With r²SCAN+rVV10, we obtain for the reaction Ge-O + HCl → Ge-Cl + H-O of one molecule with one Ge-O bond in amorphous GeO2 (at one 1.75 Å bond picked for a low transition state, with the attacked Ge bonded to 4 O, and the leaving O to 2 Ge at an angle of 119° to the bond) (remark: not checked against measurements; a learned potential made the glass) a pre-reactive complex energy relative to the separated reactants (free molecule and empty glass) of -0.48 eV.

Calculations on ZrSSe/SnSe$_{2}$ heterobilayer (top/bottom) in AbC/CaB stacking, upper layer S-Zr-Se bottom to top (sites lettered from the bottom, anions in capitals, strained to a common lattice) with r²SCAN+rVV10 (remark: not checked against measurements) yield an E − E(AbC AbC) of 73.92 meV per unit cell, a vertical distance between the nearest atomic planes of adjacent layers of 3.687 Å and a potential step (top vacuum minus bottom vacuum) of -182.6 mV.

With rev-vdW-DF2, we obtain for the barrier-top configuration for S diffusion into stepped Rh(211) (1.4 S atoms/nm², between its most stable site on the surface and that up to 2.15 Å deep) (remark: rough, as the saddle is mainly a motion of other atoms; the saddle leads to a state with a displaced host atom) a smaller of the two sulfur normal-mode frequencies transverse to the reaction path with the host immobilized of 252 cm-1 and a larger of the two sulfur normal-mode frequencies transverse to the reaction path with the host immobilized of 406 cm-1.

With ωB97M-V without VV10//ωB97X-D3(BJ), we obtain for gaseous V(vinyl)4 (name: tetravinylvanadium) an electric dipole moment of 0.00 D.

Calculations on the reaction Ni(CH2CHCH2)2* → Ni(CH2CHCH2)(CH2CHCH)* + H* on Al/Ni-terminated NiAl(110) precovered with 5.3 C2H5 per nm² (0.94 nm² cell) with harmonic transition-state theory on r²SCAN+rVV10//rev-vdW-DF2 (remark: the same calculation in rev-vdW-DF2 missed its lab check on clean surfaces' barriers; the layer has a lower arrangement that the search missed; the layer rearranges into a higher form than its reference, and a lower one may exist; may be too fast, as any rise to the separated fragments isn't counted) yield a decadic logarithm of the forward rate coefficient in s⁻¹ at 200 °C of -2.7, a decadic logarithm of the forward rate coefficient in s⁻¹ at 300 °C of -0.3, a decadic logarithm of the forward rate coefficient in s⁻¹ at 400 °C of 1.5 and a log10(s$_{r}$) at 300 °C, with s$_{r}$ the reactive sticking coefficient without blocking by the layer of -11.6.

With PBEsol ΔSCF on r²SCAN+rVV10 geometries, we obtain for a Br atom (bonded to 2 Hf of the surface) of reacted SiBr4 (split into Br3Si (on Hf and O) and Br (on Hf)) on pristine ($\bar{1}$11) facet of m-HfO$_{2}$ (coverage 0.76 per nm²) (remark: not checked against measurements; other products may be lower) an E$_{B}$(Br 3d5/2) − E$_{B}$(Br 3d5/2, Br bonded to Si in SiBr$_{4}$ gas) of -2.90 eV.

Calculations on an isolated neutral Lu–Ta atom pair (lowest electronic state found, classical scattering by the repulsive part of the potential, by centre-of-mass energy) with scalar-relativistic r²SCAN (remark: not checked against measurements) yield an elastic momentum-transfer cross section Q$_{m}$ at 100 eV of 5.00 Å², an elastic momentum-transfer cross section Q$_{m}$ at 300 eV of 3.37 Å², an elastic momentum-transfer cross section Q$_{m}$ at 1000 eV of 2.06 Å² and an elastic momentum-transfer cross section Q$_{m}$ at 3000 eV of 1.23 Å².

Calculations on the band of the rock of CH2 bonded to two C (the 4th highest in wavenumber of 5 such; one mode per cell) at the reacting site after the step O-H* + Ir(EtCp)(cod) → O-Ir(cod)* + EtCpH (cod = 1,5-cyclooctadiene) on OH-terminated α-cristobalite SiO$_{2}$(101) with 4.9 single Si-OH groups per nm² (1.6 nm² cell) with r²SCAN+rVV10 (remark: the product may have lower forms) yield an assigned motion's contribution to the vibrational band of 62 %.

Calculations on the gas-phase ligand exchange WH(O)2Cl + AlH3 → WH2(O)2 + AlH2Cl with PBE0-D3(BJ)//ωB97X-D3(BJ) (remark: not checked against measurements) yield an enthalpy change from reactants to products at 298 K of -8.8 kJ mol⁻¹.

Calculations on the reaction Mg-O + NH3 → Mg-NH2 + H-O of one molecule with one Mg-O bond in MgSiO$_{3}$ with an amorphous structure (at one 1.97 Å bond picked for a low transition state, with the attacked Mg bonded to 4 O, and the leaving O to 1 Si and 2 Mg at angles of 91° and 141° to the bond) with PBE0-D3(BJ) on r²SCAN+rVV10 geometries (remark: the same calculation in r2SCAN+rVV10 missed its lab check on reaction energies; a learned potential made the glass; other bonds change too; the search is unsure in glasses with a metal; the attacked bond doesn't fully break) yield a reaction energy ΔE referenced to the isolated molecule and the bare glass, negative if favorable of -0.35 eV.

Calculations on an O atom (bonded to 1 In and 2 Ga; 3.97 Å from the defect) at an O vacancy holding two H (charge +2; as one H on metal and a hydroxyl; the missing O was bonded to 1 In and 2 Ga; nearest metals Ga at 1.9 Å, In at 1.9 Å, Ga at 3.1 Å, Ga at 3.2 Å and Ga at 3.6 Å) in In-Ga-Zn oxide (amorphous, 2:3:1 metal atomic ratio) with HSE06 on r²SCAN geometries (remark: such values missed their lab check; a learned potential made the glass; includes a lasting rearrangement of the glass) yield a ¹⁷O quadrupolar coupling constant C_Q of 4.61 MHz.

Calculations on the product complex of the gas-phase abstraction MoH2(EtCp)2 + O → MoH(EtCp)2 + OH (triplet) with PBE0-D3(BJ)//ωB97X-D3(BJ) (remark: not checked against measurements) yield a 298 K enthalpy referenced to the isolated reactants of -355.0 kJ mol⁻¹.

Calculations on gaseous CoCp(CO)(thf) (name: carbonyl(cyclopentadienyl)(tetrahydrofuran)cobalt) with ωB97M-V//ωB97X-D3(BJ) (remark: not checked against measurements; spin-contaminated) yield a vertical electron detachment energy of the weakly bound anionic fragment complex of 1.60 eV.

Calculations on an extra Ge atom in amorphous Ta4N (relaxed from the largest voids, mean over sites) with r²SCAN (remark: a learned potential made the glass) yield a Q$_{B}$(Ge), relaxed site of -1.22 e, a volume of the Bader basin of Ge at its resting site of 18.2 Å^3, a Ge magnetic moment at the energy minimum of 0 Bohr magnetons and a minimum interatomic distance to Ge at its resting site of 2.54 Å.

Calculations on substitutional Ru at the Si site 2.6 Å below the Si/Ti-terminated Ti$_{5}$Si$_{3}$(0001) surface with RPBE on rescaled rev-vdW-DF2 geometries (remark: the same calculation in rev-vdW-DF2 missed its lab check on pure metals; run without spin, though it may be magnetic) yield a formation energy of substitutional Ru on the Si site (referenced to the elemental solids) of 1.25 eV.

Calculations on antipolar orthorhombic Pbca ZrO$_{2}$ with a terbium cation fraction of 12.5% and a compensating oxygen-vacancy concentration of 3.12% of O sites (stress-free, one quasi-random Zr28Tb4O62 cell) with r²SCAN+rVV10 (remark: not checked against measurements; a more distorted form of the stress-free polar phase is lower) yield an energy relative to the polar o-phase (Pca2_1) of -16.9 meV per formula unit.

With PBEsol at r²SCAN's lattice, we obtain for a complex of vanadium incorporated on the Si sublattice and the C self-interstitial in 4H-silicon carbide (4H polytype, charge +3, Cs symmetry, local vibrational mode: the 3rd highest of 4, mostly of atoms other than the defect's C, in a phonon gap) (remark: its lab check passed, but had no case like this) a vibrational frequency in the harmonic approximation of 670 cm-1.

Calculations on HfCp(NMe2)3 adsorbed on fluorinated bixbyite In2O3(111), with 3.4 bridging F per nm² (coverage 0.56 per nm², intact) with HSE06-D3//r²SCAN+rVV10 (remark: not checked against measurements; a bond of the surface opens) yield an adsorption energy, negative when adsorption is favourable of -2.61 eV.

Calculations on the reaction O-H* + O-Ta(NtBu)(NEt2)2* → (O)2Ta(NtBu)(NEt2)* + HNEt2 (later ligand exchange; following O-H* + Ta(NtBu)(NEt2)3 → O-Ta(NtBu)(NEt2)2* + HNEt2; the grafted Ta is bonded to one O of the surface) on amorphous Ta2O5 with 4.7 OH per nm² (1.27 nm² cell) with transition-state theory on ωB97M-V//r²SCAN+rVV10 (remark: r2SCAN+rVV10 missed its lab check on barriers; may be largely strain; one patch of a glass that a learned potential made; other bonds change too; the starting surface has a lower form) yield a log k (base 10, s⁻¹), 100 °C of 4.6, a log k (base 10, s⁻¹), 200 °C of 6.3, a log k (base 10, s⁻¹), 300 °C of 7.4 and a log k (base 10, s⁻¹), 400 °C of 8.2.

Calculations on the reaction Cl* + H* → HCl(g) (recombinative desorption) at two top atoms that face each other across a trough (In-Cl and As-H) on otherwise uncovered (110) surface of InAs (1.57 nm² cell) with transition-state theory on RPBE//r²SCAN+rVV10 (remark: r2SCAN+rVV10 missed its lab check on barriers; the products lie above the transition state) yield a log k (base 10, s⁻¹), 400 °C of 9.5, a log k (base 10, s⁻¹), 550 °C of 10.0 and a log k (base 10, s⁻¹), 700 °C of 10.4.

Calculations on an In atom (bonded to 6 O; 2.64 Å from the defect) at interstitial H (charge +1; as a hydroxyl; nearest metals In at 2.6 Å, In at 2.6 Å, In at 2.7 Å, Zn at 2.8 Å and Zn at 2.9 Å) in amorphous In-Zn oxide (In:Zn = 2:1) with r²SCAN (remark: not checked against measurements; a learned potential made the glass; without the cell's charged background, about 0.2 eV higher per unit of positive charge; with the core hole its sign may differ) yield an initial-state indium 1s core-electron binding energy minus its mean value in the film without defects of 0.20 eV and an initial-state In 1s core-level binding energy shift relative to the same atom in the defect-free structure of 0.27 eV.

With PBEsol on HSE06 geometries, we obtain for Au incorporated on the Al sublattice in aluminum nitride (AlN) (charge -1, spin 1/2, about C3v symmetry, nucleus: Al with 4 N at 1.89 to 1.91 Å, 4.96 Å from the atom with the most spin) (remark: the isotropic part lacks core polarization) a ²⁷Al isotropic hyperfine coupling constant of 13.8 MHz and a ²⁷Al dipolar hyperfine coupling b (A$_{∥}$ = a$_{iso}$ + 2b) of 1.72 MHz.

With HSE06, we obtain for Ir incorporated on the Ti sublattice in rutile titania (net spin 2 μB at charge +1 and 1 μB at charge 0) (remark: depends on the cell's size; such values missed their lab check) a Franck–Condon energy E$_{FC}$ in final charge state +1, from the ground-state geometry of initial charge state 0 of 0.72 eV, an electron–phonon coupling strength (Huang–Rhys factor) in charge state +1, from the geometry of charge state 0 of 22, an effective phonon frequency ħΩ for charge state +1 in the +1/0 configuration coordinate diagram of 24 meV, a Franck–Condon energy E$_{FC}$ in final charge state 0, from the ground-state geometry of initial charge state +1 of 0.70 eV, an electron–phonon coupling strength (Huang–Rhys factor) in charge state 0, from the geometry of charge state +1 of 22 and an effective phonon frequency ħΩ for charge state 0 in the +1/0 configuration coordinate diagram of 23 meV.

With HSE06, we obtain for the Ca–Zr complex (Ca$_\text{Al}$–Zr$_\text{Al}$) in alpha-aluminum oxide (charge +1, spin 1/2, about C1 symmetry, nucleus: O with 4 Al at 1.87 to 2.19 Å and 1 O at 2.12 Å, with the most spin) a p-projected spin magnetization within the atom's PAW sphere of 0.420 electrons.